DFT results

- adsorbed titanium cluster of 5 atoms on clean RuAl(110), unreacted with the surface: RPBE (remark: the same calculation in r2SCAN+rVV10 missed its lab check) E$_{upright}$/heaped − E$_{flat}$ 2.35 eV
- Zn 3-mer on Si(111) with a complete CH$_{3}$ termination of one CH$_{3}$ on every top Si atom, unreacted with the surface: PBEsol (remark: the same calculation in r2SCAN+rVV10 missed its lab check; may include a change of the surface itself) E$_{upright}$/heaped − E$_{flat}$ 0.08 eV
- adsorbed magnesium cluster of 6 atoms on clean MgO(100), unreacted with the surface: r2SCAN+rVV10 (remark: this method missed its lab check; a larger cell may hold a lower, longer shape) E$_{upright}$/heaped − E$_{flat}$ 0.23 eV
- a 2-atom Pt cluster on Rh(111), unreacted with the surface: RPBE (remark: the same calculation in r2SCAN+rVV10 missed its lab check) E$_{upright}$/heaped − E$_{flat}$ 1.78 eV
- In ad-cluster of 4 atoms on Ir(111), unreacted with the surface: r2SCAN+rVV10 (remark: this method missed its lab check; a larger cell may hold a lower, longer shape) E$_{upright}$/heaped − E$_{flat}$ 1.16 eV
- Sn_4 supported on the 0.5 ML (2×1) phase of O chemisorbed in the threefold hollows of W(110), unreacted with the surface: r2SCAN+rVV10 (remark: this method missed its lab check; a larger cell may hold a lower, longer shape; the flat form isn't level) E$_{upright}$/heaped − E$_{flat}$ 0.58 eV
- monolayer MoTe$_{2}$ with an adsorbed Mn_4 cluster, unreacted with the surface: rev-vdW-DF2 (remark: the same calculation in r2SCAN+rVV10 missed its lab check; rests on an intact structure that is metastable against reacting with the surface) E$_{upright}$/heaped − E$_{flat}$ -0.28 eV
- Ag_4/β-Si$_{3}$N$_{4}$(10-10) with surface NH$_{2}$ and NH densities of 4.5 and 4.5 nm⁻², respectively, unreacted with the surface: HSE06+D3(BJ)//r2SCAN+rVV10 (remark: the same calculation in r2SCAN+rVV10 missed its lab check) E$_{upright}$/heaped − E$_{flat}$ 0.38 eV